ordered W0.25Mo0.75 (#123), point defect Nb_{W}, 25% Nb doping, +1.5% biaxial strain in the (001) plane
functional: DFT-r2SCAN
electronic density of states near the Fermi level (within about 0.4 eV): 0.494 states/eV per atom